Computed values

Compound, Space group, Case, Functional, Result
MoIrGeSi, P4mm, -, PET-OMat-S (machine-learned potential), lowest optical phonon frequency at Γ (imaginary shown as negative) 43.45 cm^-1
Rb4HCl3, Cmmm, external pressure of 8 GPa, GGA-PBEsol, lowest optical phonon frequency at Γ (imaginary shown as negative) -25.64 cm^-1; ε∞ (isotropic average) 2.840; long-wavelength index of refraction (isotropic average) 1.685
CaLa2SnO6, R3, in the PbLa2SnO6 lattice, GGA-PBEsol, lowest optical phonon frequency at Γ (imaginary shown as negative) 105.0 cm^-1; ε∞ (isotropic average) 4.386; long-wavelength index of refraction (isotropic average) 2.094; optical anisotropy Δn (ne − no) -0.046
SnGe, P-3m1, external pressure of 2 GPa, MACE-MPA-0 (machine-learned potential), lowest optical phonon frequency at Γ (imaginary shown as negative) 47.48 cm^-1
Cd3HgTe4, R3m, external pressure of 0.5 GPa, PET-MAD-S 1.6 (machine-learned potential), lowest optical phonon frequency at Γ (imaginary shown as negative) 12.10 cm^-1
AlMo5, Cmmm, -, EAM (force field), lowest optical phonon frequency at Γ (imaginary shown as negative) 126.3 cm^-1
SrRuO3, I4/mcm, +0.5% biaxial strain in the (110) plane, GGA-PBEsol, lowest optical phonon frequency at Γ (imaginary shown as negative) -72.51 cm^-1
MnRh2Al3, P4/mmm, "+1.5% biaxial strain in the (001) plane, other dimensions held", GGA-PBEsol, lowest optical phonon frequency at Γ (imaginary shown as negative) 116.7 cm^-1
Sc3In3Ga2N8, P2/m, (010) in-plane biaxial strain of -1.2%, r²SCAN, lowest optical phonon frequency at Γ (imaginary shown as negative) 101.5 cm^-1; ε∞ (isotropic average) 8.338; long-wavelength index of refraction (isotropic average) 2.888
Lu6As2PSb3, C2/m, in the La6As2PSb3 lattice, MACE-MPA-0 (machine-learned potential), lowest optical phonon frequency at Γ (imaginary shown as negative) 41.16 cm^-1
Li3AuCl4, R3m, -, r²SCAN, lowest optical phonon frequency at Γ (imaginary shown as negative) -68.74 cm^-1
LiSrZnF6, P312, (0001) in-plane biaxial strain of +1.5%, GGA-PBEsol, lowest optical phonon frequency at Γ (imaginary shown as negative) 78.38 cm^-1
Ba3SrTa2O9, P-3m1, -, r²SCAN, lowest optical phonon frequency at Γ (imaginary shown as negative) -89.30 cm^-1
TaPt2, Cmcm, -, GGA-PBEsol, lowest optical phonon frequency at Γ (imaginary shown as negative) 61.28 cm^-1
Ga6Se5S, P3m1, -, rVV10, lowest optical phonon frequency at Γ (imaginary shown as negative) 16.40 cm^-1
AuGeAs, R3m, -, PET-OMat-S (machine-learned potential), lowest optical phonon frequency at Γ (imaginary shown as negative) 72.26 cm^-1